| Compound | Functional | Remark | Formation energy (against BH3(g), H2O(g), CH4(g) and H2(g)) [eV] |
|---|---|---|---|
| Rh(211) with adsorbed BHOC(CH$_3$)(CHC(CH$_3$)(O)) | r2SCAN+rVV10//rev-vdW-DF2 | the same calculation in rev-vdW-DF2 missed its lab check; a bond is so stretched that an adsorbate may be little more than its pieces; some starts fell apart, so it may be short-lived; the slab's lower magnetic state isn't used | 1.48 |